Formula & Space group & Functional & Density of states within about 0.2 eV of the Fermi level [states/eV per atom] \\
\hline
C1 Ga1 Ti3 & P4/mbm, No. 127 & mBEEF & 0.582 \\